With HSE06 on r2SCAN geometries, we obtain for an O atom (bonded to 4 Zn; to 1 In and 3 Zn without the defect; 2.85 Å from the defect) at interstitial H (charge -1; as a hydroxyl; nearest metals Zn at 2.4 Å, Zn at 2.6 Å, Zn at 2.7 Å, Zn at 2.7 Å and Zn at 2.9 Å) in amorphous In-Zn oxide (In:Zn = 1:1) (remark: such values missed their lab check; a learned potential made the glass; it may ionize in a larger cell; metals trap two of the electrons, and in HSE06 such forms are almost never as stable as charge +1; includes a lasting rearrangement of the glass) a nuclear quadrupole coupling constant C_Q of ¹⁷O of 1.92 MHz.
With PBEsol + Landauer transport, we obtain for the N-terminated rock-salt TaN(111) / bcc Mo(110) junction (listed from the bottom up, matched at 5:6 surface cells, strained by up to 0.7%, each crystal's close-packed rows turned from the last one's by 19°) (remark: the same calculation in r2SCAN missed its lab check on sharp joins of pure metals; an idealized interface) a specific resistance of 1.62 fΩ m², a mean electron reflection probability 1 − ⟨T⟩, incident from the bottom TaN lead of 74.5 %, an average probability that an electron coming from the upper Mo is reflected of 64.5 % and a Landauer conductance divided by cross-sectional area of 0.4299 ×10¹⁵ S/m².
With ωB97X-D3(BJ), we obtain for gaseous PdI (name: palladium monoiodide) an interatomic distance d(Pd-I) of 2.515 Å.
With HSE06 ΔSCF on r2SCAN+rVV10 geometries, we obtain for a C atom (in C13H17Hf; bonded to 3 H and C; one of 2 alike) of the adsorbed product of the step O-H* + Hf(MeCp)2Me(OMe) → O-Hf(MeCp)2Me* + MeOH on hydroxylated monoclinic HfO2(-111), with 2.3 terminal OH and 2.3 bridging OH per nm² (coverage 0.76 per nm²) (remark: its lab check passed, but had no case like this; the product may have lower forms) an EB(C 1s) (adsorbate-free surface E_vac = 0, calibrated to one experimental line) of 289.81 eV.
With DFT-r2SCAN, we obtain for an unsaturated bond on a Si atom bonded to three C atoms, close to the interface of Al₂O₃ on 4H-SiC(0001) (0.9 Å into the 4H-SiC from interface 1, the Si face, (0001), of 4H-SiC against Al2O3, total charge 0, reaction: Si• + H2 → Si-H + H) (remark: one path at one site in one model; the H2 is bound to the site; the same calculation in HSE06 missed its lab check) a ΔEIS vs. DB⁰ + H₂(g) of 0.86 eV and a ΔE_rxn (separated reactants → separated products) of 0.90 eV.
Calculations on an O atom (neighbours Ga at 1.90 Å (which has 5 O), Ga at 1.91 Å (5 O), In at 2.16 Å (6 O), In at 2.26 Å (6 O)) in InGaZnO₄ (amorphous) (defect-free, quenched sample 8) with DFT-r2SCAN (remark: not checked against measurements; a learned potential made the glass) yield an initial-state oxygen 1s core-electron binding energy minus its mean value in the film without defects of -0.02 eV.
Calculations on SiH3OC(CH3)(CHC(CH3)(O)) adsorbed on Ir(111) with r2SCAN+rVV10//rev-vdW-DF2 (remark: the same calculation in rev-vdW-DF2 missed its lab check; a lower, chelated state may have been missed) yield an E_ads (negative if bound) of -2.02 eV and a formation energy relative to CH₄(g), H₂O(g), SiH₄(g) and H₂(g) of 3.81 eV.
With harmonic transition-state theory on RPBE//rev-vdW-DF2, we obtain for the reaction CCNH2* → CNH2* + C* on Co(0001) a decadic logarithm of the forward rate coefficient in s⁻¹ at 200 °C of 1.5, a decadic logarithm of the forward rate coefficient in s⁻¹ at 300 °C of 3.5, a decadic logarithm of the forward rate coefficient in s⁻¹ at 400 °C of 4.8 and a log10 of the backward rate constant in site⁻¹ s⁻¹ at 300 °C and unit coverages of 5.7.
With DFT-r2SCAN, we obtain for a freestanding 1.18-nm-thick (111)-oriented thin film of scandium trialuminide (Al₃Sc) (#221) (5 atomic layers, with 3.5 H atoms/nm² adsorbed in an ordered layer on the top face) (remark: not checked against measurements) a hydrogen adsorption energy ΔE_ads per adatom (referenced to ½ H₂, negative if favorable, without zero-point correction) of -0.41 eV.
With a collision-limit estimate on PBE0-D3(BJ), we obtain for the gas-phase reaction Hf(MeCp)(OiPr)3 → Hf(MeCp)(OiPr)2 + OiPr (remark: not checked against measurements) a log10 of the upper limit to the high-pressure-limit rate constant (s⁻¹) at 200 °C of -30.1, a log10 of the upper limit to the high-pressure-limit rate constant (s⁻¹) at 300 °C of -21.3 and a log10 of the upper limit to the high-pressure-limit rate constant (s⁻¹) at 400 °C of -15.2.
Calculations on the first intermediate in the aqueous cleavage of the Hf-O bond of Hf(OH)3-OAl(OH)2(H2O) (a cluster model of doped or mixed HfO2) by H2O2 (keeping its O-O bond) (3 further explicit waters, etchant at 1 mol/L, a path on which the metal first binds the new group; at this point: with the bond whole and a new group other than water on the metal) with B3LYP-D4/C-PCM yield a length of the Hf–O bond to the leaving group of 2.212 Å.
Calculations on H2O2 adsorbed on hydroxylated wurtzite ZnO(10-10), with 3.0 terminal OH, 3.0 bridging OH and 3.0 H2O per nm² (coverage 0.75 per nm², intact) with ωB97M-V//r2SCAN+rVV10 (remark: not checked against measurements) yield an adsorption energy E_ads (negative = exothermic) of -0.76 eV.